Task: estimate the PBE result for Al3As4Ga (No. 8) (Cm configuration, 46% heteroatomic pairs) (remark: doubtful: it includes the strain energy of another functional's geometry).
Answer: energy per atom referenced to the Cm-ordered phase with 42% unlike pairs 0.122 meV/atom

Task: estimate the PBE result for Al3N4Sc (No. 8) (Cm configuration, 46% heteroatomic pairs).
Answer: energy per atom referenced to the Cm-ordered phase with 42% unlike pairs -10.12 meV/atom